First-principles data

gas-phase reaction Ti(OH)2F2 + H2O → Ti(OH)3F + HF
functional: transition-state theory with Eckart tunneling on r²SCAN-D4//ωB97X-D3(BJ)
remark: the same calculation in ωB97M-V missed its lab check on rates
log10 of the rate constant in cm³ molecule⁻¹ s⁻¹ (100 °C, high-pressure limit): -17.9
log10 of the rate constant in cm³ molecule⁻¹ s⁻¹ (200 °C, high-pressure limit): -17.2
log10 of the rate constant in cm³ molecule⁻¹ s⁻¹ (300 °C, high-pressure limit): -16.6
log10 of the rate constant in cm³ molecule⁻¹ s⁻¹ (400 °C, high-pressure limit): -16.3

gas-phase ligand exchange W((CH3)3CN)2(N(CH3)2)2 + AlH3 → WH((CH3)3CN)2(N(CH3)2) + AlH2(N(CH3)2)
functional: transition-state theory with Eckart tunneling on r²SCAN-D4//ωB97X-D3(BJ) (ωB97X-V for some structures)
remark: not checked against measurements; in ωB97M-V at 300 °C it's limited by collisions, so only an upper bound; overstated, as the saddle lies below the reactants; the pair may be trapped as a complex
log10 of the rate constant in cm³ molecule⁻¹ s⁻¹ (100 °C, high-pressure limit): -9.4
log10 of the rate constant in cm³ molecule⁻¹ s⁻¹ (200 °C, high-pressure limit): -9.3
log10 of the rate constant in cm³ molecule⁻¹ s⁻¹ (300 °C, high-pressure limit): -9.3
log10 of the rate constant in cm³ molecule⁻¹ s⁻¹ (400 °C, high-pressure limit): -9.3